Computed values

At the HSE06 level, Mg on Si's site next to a vacancy of N in beta-Si3N4 (space group P63/m) (in its lowest form at each charge) (remark: not checked against measurements) shows a transition level above valence band (-1/-2) of 4.36 eV, a pressure coefficient of the transition level's height above the valence band (-1/-2) of 25 meV/GPa and a pressure coefficient of the transition level's depth below the conduction band (-1/-2) of -12 meV/GPa.